Calculated properties

## hydroxylated monoclinic HfO₂(1̄11) with 2.3 terminal and 2.3 bridging OH/nm², reaction Mo(CO)6 → Mo(CO)5* + CO (neutral ligand's displacement), surface supercell of 1.31 nm²
r2SCAN+rVV10 results
zero-point energy correction to the transition-state energy relative to the separated reactants: -0.01 eV
zero-point vibrational contribution to the energy of reaction, from isolated reactants to isolated products: -0.05 eV

## elementary step HCpEt* → CpEt* + H* on the (110) surface of molybdenum, EtCpH: 1-ethylcyclopentadiene
harmonic transition-state theory on rev-vdW-DF2 results
remark: this method missed its lab check on barriers
lg(k_fwd/s⁻¹) at 200 °C: 11.5
lg(k_fwd/s⁻¹) at 300 °C: 11.8
lg(k_fwd/s⁻¹) at 400 °C: 12.0
log10 of the reverse rate constant in s⁻¹ at 300 °C, per site at unit coverages: 4.2
log10 γ at 300 °C, γ = reaction probability per gas-surface collision: 0.0